Formula, System, Functional, Remark, ¹⁷O quadrupole coupling C_Q (eQV_zz/h) [MHz]
amorphous InGaZnO4 with a low mass density of 4.75 g cm⁻³, "O atom (bonded to 1 In, 1 Ga and 1 Zn; 3.73 Å from the defect) at interstitial H (charge +1; as a hydroxyl; nearest metals Ga at 2.2 Å, Zn at 2.3 Å, Zn at 2.4 Å, In at 3.1 Å and Ga at 3.1 Å)", HSE06 on r²SCAN geometries, such values missed their lab check; a learned potential made the glass; includes a lasting rearrangement of the glass, 5.88